| formula | case | method | remark | minimum Pt–Pt bond length [Å] | largest bonded Pt–Pt distance [Å] | surface–adsorbate Pt–F bond length [Å] |
|---|---|---|---|---|---|---|
| uncovered (111) face of platinum | surface Pt atom (bonded to 9 Pt, and to F of the adsorbate; 0.1 Å above the adsorbate-free surface's top heavy atom; one of 2 alike) beside reacted XeF2 (split into Xe (on Pt) and 2 × F (on Pt)), coverage 0.94 per nm² | r2SCAN+rVV10 | other products may be lower | 2.78 | 2.82 | 1.95 |